Calculated properties

crystal	symmetry	case	theory	remark	result
strontium iron oxide SrFe₂O₄	No. 4	temperature: 300	hybrid DFT (HSE06)	without scattering by spins	κL along the highest-κL direction (HSE06, 300 K) 1.87 W m⁻¹ K⁻¹; HSE06-BTE average κ_lat at 300 K with no isotope scattering 1.64 W m⁻¹ K⁻¹; 300 K lattice thermal conductivity (LTC) along a from the Peierls–Boltzmann equation using HSE06 1.72 W m⁻¹ K⁻¹; lattice thermal conductivity along the b axis at 300 K from the Boltzmann transport equation with HSE06 1.42 W m⁻¹ K⁻¹; phonon thermal conductivity along c at 300 K from Boltzmann transport calculations with the HSE06 hybrid functional 1.75 W m⁻¹ K⁻¹
SrLaY3Ge3O13	P63	temperature: 300	hybrid DFT (HSE06)	-	κL along the highest-κL direction (HSE06, 300 K) 1.50 W m⁻¹ K⁻¹; HSE06-BTE average κ_lat at 300 K with no isotope scattering 1.29 W m⁻¹ K⁻¹; four-phonon scattering fraction for heat-carrying phonons at 300 K (BTE, HSE06) 15.1 %; thermal-conductivity-weighted median phonon mean free path at 300 K from HSE06 BTE calculations 7.1 nm; 300 K lattice thermal conductivity (LTC) along a from the Peierls–Boltzmann equation using HSE06 1.17 W m⁻¹ K⁻¹; lattice thermal conductivity along the b axis at 300 K from the Boltzmann transport equation with HSE06 1.17 W m⁻¹ K⁻¹
α-Ga4GeO8	C2/m	-	hybrid DFT (HSE06)	-	κL along the highest-κL direction (HSE06, 300 K) 22.15 W m⁻¹ K⁻¹
Ga₂La₂PbBaO₈	No. 4	temperature: 300	hybrid DFT (HSE06)	-	κL along the highest-κL direction (HSE06, 300 K) 1.75 W m⁻¹ K⁻¹; HSE06-BTE average κ_lat at 300 K with no isotope scattering 1.63 W m⁻¹ K⁻¹; four-phonon scattering fraction for heat-carrying phonons at 300 K (BTE, HSE06) 7.1 %; thermal-conductivity-weighted median phonon mean free path at 300 K from HSE06 BTE calculations 32.0 nm; 300 K lattice thermal conductivity (LTC) along a from the Peierls–Boltzmann equation using HSE06 1.62 W m⁻¹ K⁻¹; lattice thermal conductivity along the b axis at 300 K from the Boltzmann transport equation with HSE06 1.56 W m⁻¹ K⁻¹
ZrHfHgSrO₆	No. 7	temperature: 300	hybrid DFT (HSE06)	-	κL along the highest-κL direction (HSE06, 300 K) 2.29 W m⁻¹ K⁻¹; HSE06-BTE average κ_lat at 300 K with no isotope scattering 2.13 W m⁻¹ K⁻¹; four-phonon scattering fraction for heat-carrying phonons at 300 K (BTE, HSE06) 8.5 %; thermal-conductivity-weighted median phonon mean free path at 300 K from HSE06 BTE calculations 7.0 nm; 300 K lattice thermal conductivity (LTC) along a from the Peierls–Boltzmann equation using HSE06 2.28 W m⁻¹ K⁻¹; lattice thermal conductivity along the b axis at 300 K from the Boltzmann transport equation with HSE06 1.87 W m⁻¹ K⁻¹
Ga₆Ba₄O₁₂Te	No. 217	temperature: 300	hybrid DFT (HSE06)	-	κL along the highest-κL direction (HSE06, 300 K) 1.52 W m⁻¹ K⁻¹; HSE06-BTE average κ_lat at 300 K with no isotope scattering 1.55 W m⁻¹ K⁻¹; four-phonon scattering fraction for heat-carrying phonons at 300 K (BTE, HSE06) 13.2 %; thermal-conductivity-weighted median phonon mean free path at 300 K from HSE06 BTE calculations 28.5 nm; 300 K lattice thermal conductivity (LTC) along a from the Peierls–Boltzmann equation using HSE06 1.52 W m⁻¹ K⁻¹; lattice thermal conductivity along the b axis at 300 K from the Boltzmann transport equation with HSE06 1.52 W m⁻¹ K⁻¹
BaLaGaO4	P212121	temperature: 300	hybrid DFT (HSE06)	-	κL along the highest-κL direction (HSE06, 300 K) 1.79 W m⁻¹ K⁻¹; HSE06-BTE average κ_lat at 300 K with no isotope scattering 1.75 W m⁻¹ K⁻¹; four-phonon scattering fraction for heat-carrying phonons at 300 K (BTE, HSE06) 8.9 %; thermal-conductivity-weighted median phonon mean free path at 300 K from HSE06 BTE calculations 20.9 nm; 300 K lattice thermal conductivity (LTC) along a from the Peierls–Boltzmann equation using HSE06 1.68 W m⁻¹ K⁻¹; lattice thermal conductivity along the b axis at 300 K from the Boltzmann transport equation with HSE06 1.79 W m⁻¹ K⁻¹
magnesium tungstate	No. 12	temperature: 300	hybrid DFT (HSE06)	-	κL along the highest-κL direction (HSE06, 300 K) 2.02 W m⁻¹ K⁻¹; HSE06-BTE average κ_lat at 300 K with no isotope scattering 1.80 W m⁻¹ K⁻¹; four-phonon scattering fraction for heat-carrying phonons at 300 K (BTE, HSE06) 24.0 %; thermal-conductivity-weighted median phonon mean free path at 300 K from HSE06 BTE calculations 18.4 nm; 300 K lattice thermal conductivity (LTC) along a from the Peierls–Boltzmann equation using HSE06 1.76 W m⁻¹ K⁻¹; lattice thermal conductivity along the b axis at 300 K from the Boltzmann transport equation with HSE06 1.62 W m⁻¹ K⁻¹
strontium chromate	No. 14	temperature: 300	hybrid DFT (HSE06)	-	κL along the highest-κL direction (HSE06, 300 K) 1.26 W m⁻¹ K⁻¹; HSE06-BTE average κ_lat at 300 K with no isotope scattering 1.14 W m⁻¹ K⁻¹; four-phonon scattering fraction for heat-carrying phonons at 300 K (BTE, HSE06) 25.7 %; thermal-conductivity-weighted median phonon mean free path at 300 K from HSE06 BTE calculations 4.5 nm; 300 K lattice thermal conductivity (LTC) along a from the Peierls–Boltzmann equation using HSE06 0.98 W m⁻¹ K⁻¹; lattice thermal conductivity along the b axis at 300 K from the Boltzmann transport equation with HSE06 1.17 W m⁻¹ K⁻¹